According to LDA, Cd2S6SeZn5 (space group R3m) has an energy of formation of -0.80 eV per atom. At the TPSS level, ordered Sn0.4Si0.6 (space group C2/m) (remark: doubtful: it includes the strain energy of another functional's geometry) shows an energy of formation of 0.13 eV per atom. According to WC, ordered SnS0.25Se0.25Te1.5 (space group Pm) (remark: doubtful: it includes the strain energy of another functional's geometry) has an energy of formation of -0.18 eV per atom. According to PBEsol, ordered Zr0.5Ti0.5PdSi2 (space group Pm) has an energy of formation of -0.59 eV per atom.